First-principles data

compound	space group	system	expt.	functional	remark	result
LuNi2Si2	I4/mmm, #139	under uniaxial strain of +2% in the [100] direction	-	SOGGA	-	density of states within about 0.2 eV of the Fermi level 0.584 states/eV per atom; energy relative to the unstrained cell 3.185 meV/atom; uniaxial stress, positive in tension 3.844 GPa
Hg3ZnSe2STe	Cm, #8	-	-	LDA	doubtful: it includes the strain energy of another functional's geometry	energy of mixing from Hg3ZnS3Te and Hg3ZnSe3Te in the R3m structure 2.228 meV/atom
TaNb6In	Pm-3, #200	-	-	PBEsol	without LO-TO splitting	highest zone-center phonon frequency 260 cm⁻¹
W2N	Pmmn	-	W2N (face-centred cubic, Fm-3m): formation enthalpy = -17.2 kcal/mol	RPA@r²SCAN	-	formation energy -0.16 eV per atom
TiPtAg	P4/nmm, #129	-	-	PBEsol	-	formation energy -0.54 eV per atom
TiSTe	P63mc, #186	-	-	HSE06	doubtful: it includes the strain energy of another functional's geometry	formation energy -1.15 eV per atom
Sc4InSnC2	P-6m2, #187	-	-	PBEsol	-	resistivity at 300 K 24.9 μΩ cm
TlSbF4	C2, #5	-1% biaxial strain parallel to (001)	-	r2SCAN	-	energy relative to the unstrained cell 0.303 meV/atom; mean in-plane stress, positive in tension -0.250 GPa
SnSiGe2	R3m	+3% biaxial strain in the (0001) plane	-	GAM	-	density of states within about 0.2 eV of the Fermi level 0.072 states/eV per atom; energy relative to the unstrained cell 16.59 meV/atom; mean in-plane stress, positive in tension 3.355 GPa
Nb2S	P4/nmm	-	-	BEEF-vdW	without LO-TO splitting	highest zone-center phonon frequency 301 cm⁻¹
TiRh5	Cmmm, #65	under 15 GPa pressure	-	r2SCAN	-	volume 13.2 Å³ per atom
InGaTe2	R3m, #160	-	-	r²SCAN+D3(BJ)	-	formation energy -0.42 eV per atom
Al5N2P2Sb	R3m	on the lattice of Ga5N2P2Sb	-	PBEsol	doubtful	density of states within about 0.2 eV of the Fermi level 0.227 states/eV per atom
Bi3AsSe6	R3m	+2% biaxial strain in the (0001) plane	-	r²SCAN+D3(BJ)	-	volume 27.9 Å³ per atom
ScAl3N4	P3m1, #156	-0.5% biaxial strain parallel to (0001)	-	HSE06	-	computed band gap 4.20 eV
Nb8Cu2AlIn	P422, #89	-	-	r²SCAN-L	-	density of states within about 0.4 eV of the Fermi level 0.894 states/eV per atom; energy of mixing from Nb4CuIn and Nb4CuAl in the I422 structure -11.23 meV/atom
Zr2PdSb3	P-4m2	+3% biaxial strain in the (001) plane	-	SCAN	-	volume 22.8 Å³ per atom
Hf2CB	P4/nmm, #129	-	-	LAK	-	density of states within about 0.2 eV of the Fermi level 0.329 states/eV per atom
GaAl2P3	Cmc21	-	-	PBEsol	without LO-TO splitting	highest zone-center phonon frequency 441 cm⁻¹
Li2PbBr4	C2/m, #12	-	-	AM05	-	hole mass (harmonic mean over directions) 1.054 m_e
Mg3SSe2	Immm, #71	-	-	PET-MAD-S 1.6 (machine-learned potential)	-	mean lattice thermal conductivity at 300 K 5.490 W/(m K); mean lattice thermal conductivity at 300 K with a single isotope of each element 5.591 W/(m K)
Na2AcYS4	P2/m, #10	under 6 GPa pressure	-	HSE06	-	computed smallest direct gap 3.123 eV
MnIrCoGe	F-43m, #216	-	-	PBEsol	-	formation energy -0.21 eV per atom
K2TiH5	P4/mmm, #123	-	-	HSE06	-	net magnetic moment 0.00 μB per atom
K2RuO2Cl4	I4/mmm, #139	-	-	LDA	-	computed smallest direct gap 1.405 eV
Mo4VRu	P4/mmm, #123	same cell size and shape as Nb4VRu	-	r2SCAN	-	mean distance to the nearest neighbour 2.754 Å; mean distance from the Mo site to its 14 nearest neighbours 2.957 Å
AuBiS2	R-3m, #166	-0.75% biaxial strain parallel to (0001)	-	PET-OMat-S (machine-learned potential)	without LO-TO splitting	highest zone-center phonon frequency 375 cm⁻¹
Pb3Zn2Se5	R3m, #160	ε_biax = +2% in the (0001) plane, all other strains zero	-	r²SCAN+rVV10	-	lowest optical phonon at the zone centre (negative if imaginary) 20.61 cm⁻¹
AuPd3	Pmm2, #25	-	-	PBEsol	-	volume 15.2 Å³ per atom
Li4HF3	Pm-3m, #221	applied [110]–[001] shear of +1.5%	-	PBEsol	-	static dielectric constant 9.9
CaRu2SiGe	I4mm	on the lattice of CaCo2SiGe	-	HSE06	-	computed band gap 0.00 eV
Ti2Si3C5	P3m1, #156	-	-	LDA	-	computed smallest direct gap 1.194 eV